| Crystal | Space group | System | Theory | Remark | Result |
|---|---|---|---|---|---|
| orthorhombic TiPd3 | Pmmn | - | PBEsol | - | average DOS within approximately ±0.2 eV of the Fermi level 0.472 states/eV per atom |
| orthorhombic LaWO4 | Cmmm | - | LDA | - | average DOS within approximately ±0.2 eV of the Fermi level 0.393 states/eV per atom |
| Hf4ZrMn5 | P4/mmm | no spin | WC | - | calculated band gap Eg 0.00 eV |
| hexagonal PdCu5 | P-62m | - | HISS | - | average DOS within approximately ±0.2 eV of the Fermi level 0.233 states/eV per atom |
| orthorhombic Pt3PbSb2 | Cmcm | - | r2SCAN+rVV10+SOC | doubtful: it includes the strain energy of another functional's geometry | enthalpy of formation -0.34 eV per atom |
| TiNb5Ir2 | P-4m2 | - | LDA | - | average DOS within approximately ±0.2 eV of the Fermi level 0.676 states/eV per atom |
| Sc2ZrAs3 | I4/mmm | - | LDA | doubtful: it includes the strain energy of another functional's geometry | enthalpy of formation -1.41 eV per atom |
| rhombohedral ordered In0.75Ga0.25Bi | R-3m | - | r²SCAN | - | volumetric mass density 8.792 g/cm3; average distance from each atom to its closest neighbor 3.061 angstrom; length of lattice vector a 4.392 angstrom; cell length c 42.40 angstrom; ⟨dNN⟩ (Bi site, 6-fold coordination) 3.092 angstrom |